1. dissociation of adsorbed H2 into 2 adsorbed H on Ru(10-15) precovered with 2.4 ethylbenzene per nm², 1.69 nm² cell, PhEt: ethylbenzene: harmonic transition-state theory on optB88-vdW//rev-vdW-DF2 (remark: the same calculation in rev-vdW-DF2 missed its lab check on clean surfaces' barriers; an adsorbed state may be short-lived; it may split as it lands; getting through the layer probably has a higher barrier; no saddle, as the path falls straight to the products) log10 of the forward rate constant in s⁻¹ (200 °C) 9.6, log10 of the forward rate constant in s⁻¹ (300 °C) 9.9, log10 of the forward rate constant in s⁻¹ (400 °C) 10.0